Simulation summary

vitreous TiSi₂O₆, one Cl2 molecule, at one cell's bottleneck, in a ring of 7 Si and 7 O atoms, centred 1.69 Å from the nearest atom of the undisturbed glass, closest contact Cl to O 2.75 Å / transition-state theory on r²SCAN+rVV10 (remark: not checked against measurements; a learned potential made the glass; may hold only below about 10^3 Pa; for the intact gas, which may also react with the glass; uncertain by an order of magnitude or more; a real film may be far more permeable) / log10(P in mol/m/s/Pa) for the given cell, dilute-gas regime, 25 °C -45.1
vitreous ZrSiO₄, one N2 molecule / transition-state theory on rev-vdW-DF2 on r²SCAN+rVV10 geometries (remark: not checked against measurements; a learned potential made the glass; uncertain by an order of magnitude or more; a real film may be far more permeable; in some cells what the saddle joins is unconfirmed, or the barrier is only a lower bound for its path) / log10 permeability in mol/(m s Pa) at 25 °C (dilute-gas limit, median of 5 cells) -56.0 / log10 permeability in mol/(m s Pa) at 200 °C (dilute-gas limit, median of 5 cells) -41.2 / log10 permeability in mol/(m s Pa) at 400 °C (dilute-gas limit, median of 5 cells) -33.6 / log10 permeability in mol/(m s Pa) at 900 °C (dilute-gas limit, median of 5 cells) -25.8
silicon-rich amorphous SiN:H network in which H makes up 13% of the atoms (Si₅₂N₅₆H₁₆ cell), one H2 molecule, at one cell's bottleneck, in a ring of 9 Si and 5 N atoms, centred 1.3 Å from the nearest atom of the undisturbed glass, closest contact H to H 1.91 Å / transition-state theory on r²SCAN+rVV10 (remark: not checked against measurements; the glass is a bond-switching model; uncertain by an order of magnitude or more; a real film may be far more permeable) / log10(P in mol/m/s/Pa) for the given cell, dilute-gas regime, 25 °C -35.4 / log10(P in mol/m/s/Pa) for the given cell, dilute-gas regime, 200 °C -27.3 / log10(P in mol/m/s/Pa) for the given cell, dilute-gas regime, 400 °C -23.2
vitreous GeS₂, one Cl2 molecule / transition-state theory on r²SCAN+rVV10 (remark: not checked against measurements; a learned potential made the glass; may hold only below about 10^3 Pa; for the intact gas, which may also react with the glass; uncertain by an order of magnitude or more; a real film may be far more permeable; in some cells the gas reacts beyond the saddle, or the barrier is only a lower bound for its path, or one of the path's saddles is unconfirmed, so the barrier may be too low) / log10 permeability in mol/(m s Pa) at 25 °C (dilute-gas limit, median of 5 cells) -26.6
vitreous CaMgSi₂O₆, one H2O molecule, at one cell's bottleneck, in a ring of 3 Mg, 2 Si and 5 O atoms, centred 1.52 Å from the nearest atom of the undisturbed glass, closest contact H to O 1.54 Å / transition-state theory on r²SCAN+rVV10 (remark: not checked against measurements; a learned potential made the glass; bonds of the glass change; may hold only below about 10^-7 Pa; for the intact gas, which may also react with the glass; one of the path's saddles is unconfirmed, so the barrier may be too low; a lower path may be missing; uncertain by an order of magnitude or more; a real film may be far more permeable) / log10(P in mol/m/s/Pa) for the given cell, dilute-gas regime, 25 °C -22.5
amorphous Hf2Si2O5N2, one He atom / transition-state theory on rev-vdW-DF2 on r²SCAN+rVV10 geometries (remark: not checked against measurements; a learned potential made the glass; uncertain by an order of magnitude or more; a real film may be far more permeable) / log10 permeability in mol/(m s Pa) at 25 °C (dilute-gas limit, median of 5 cells) -29.6 / log10 permeability in mol/(m s Pa) at 200 °C (dilute-gas limit, median of 5 cells) -23.6 / log10 permeability in mol/(m s Pa) at 400 °C (dilute-gas limit, median of 5 cells) -20.5 / log10 permeability in mol/(m s Pa) at 900 °C (dilute-gas limit, median of 5 cells) -17.5